Q: What does r2SCAN give for RhHf7V7W5O48 (No. 1)?
A: The net magnetic moment μ is 0.00 μB/atom.

Q: What does r2SCAN give for LaHfSb (I4/mmm)?
A: The heat of formation is -0.83 eV/atom.

Q: What does HSE06 with spin-orbit coupling where it matters, at 300 K give for SrCa2O3 (No. 164)?
A: The conduction-band DOS effective mass from HSE06 is 1.26 m_0.

Q: What does r²SCAN+rVV10 give for BaSiF6 (barium hexafluorosilicate) (No. 166)?
A: The heat of formation is -3.89 eV/atom.
In experiments on it, the formation enthalpy is -2894 kJ/mol, or -3.749 eV/atom (298 K).

Q: What does r²SCAN with the RPA's correction give for MgAu3 (No. 139)?
A: The RPA-corrected mean E_vac for a set of vacancies is 0.87 eV.

Q: What does r2SCAN give for CoPt2Cu (No. 123)?
A: The volume is 13.5 Å³ per atom.

Task: estimate the r2SCAN result for Re8B8H (No. 187) (nonmagnetic calculation).
Answer: volume 10.1 Å³ per atom

Q: What does r²SCAN+rVV10 give for wurtzite-derived zinc silicon nitride?
A: The theoretical smallest direct gap is 4.18 eV.

Q: What does r2SCAN give for NaAc3CdO6 (No. 167)?
A: The K0 is 103 GPa.

Task: estimate the r2SCAN result for Ca2MnAsN (No. 123).
Answer: heat of formation -1.08 eV/atom

Q: What does r2SCAN give for TiIrGa5 (P4/mmm)?
A: The mass density is 8.64 g/cm³, the energy relative to the most stable decomposition products is 43 meV per atom, the atomisation energy per atom is 4.12 eV/atom and the density of states at the Fermi level is 0.39 per eV per atom.

Q: What does r2SCAN give for a (109)-oriented surface of Co5Pt4 (No. 139)?
A: The surface energy σ is 1.85 J m-2.

Task: estimate the PBEsol result for B-tantalum pentoxide (No. 15).
Answer: shear modulus 72 GPa and E 183 GPa
As measured, Ta2O5 (phase not stated) has a shear modulus of 58 GPa (effective C44 of textured sputtered film, surface acoustic waves) and a Young's modulus of 116 GPa (film, ion-beam sputtered, 150 nm on fused silica, nanoindentation continuous stiffness).

Q: What does r2SCAN give for GaTiO3F (No. 83)?
A: The heat of formation is -2.85 eV/atom.

Q: What does r²SCAN+U+rVV10 give for CuPd(HCO3)(NO3)3 (No. 4)?
A: The shear modulus is 10 GPa and the E is 26 GPa.

Q: What does r²SCAN+rVV10 give for LuScSb2 (No. 166)?
A: The mass density is 7.26 g/cm³, the energy relative to the most stable decomposition products is 4 meV per atom, the atomisation energy per atom is 4.75 eV/atom and the density of states at the Fermi level is 0.13 per eV per atom.

Q: What does r²SCAN+rVV10 give for ordered Mg0.75Zn0.25Se (No. 215)?
A: The heat of formation is -1.28 eV/atom.

Task: estimate the r2SCAN result for HfTi2TaC3N (No. 160).
Answer: K0 279 GPa

Q: What does band alignment in G0W0 (on r²SCAN's bands) give for a (210)-oriented surface of MgB4 (magnesium tetraboride) (No. 62) (remark: about 1.6 eV less on a face of like energy)?
A: The G0W0 ionization potential of the most stable surface is 4.31 eV and the electron affinity χ at the G_0W_0 level is 3.52 eV.

Task: estimate the HSE06 result for NaLiAc2O2Te2 (P4/nmm).
Answer: theoretical smallest direct gap 3.15 eV and theoretical band gap including spin-orbit coupling 2.81 eV

Task: estimate the r²SCAN+U result for Al3VO6 (No. 2).
Answer: maximum on-site magnetic moment 1.48 μB, saturation magnetisation μ_0M_s 0.00 T and FM stabilisation energy against the most favourable competing order -19 meV per magnetic atom

Q: What does derived from HSE06, and from the study of doping limits (r²SCAN, against HSE06's band edges) give for Mg2CdS3 (No. 43)?
A: The width of the Fermi-level window between the doping limits is 3.40 eV.

Q: What does PBEsol give for Mo3NiGe4 (No. 146)?
A: The heat of formation is -0.17 eV/atom.

Q: What does r²SCAN+rVV10 give for a neutral Pt vacancy in Rh3Pt3Sn2Bi4 (P-3m1)?
A: The net moment change per monovacancy (ΔM_vac) is 0.00 μB.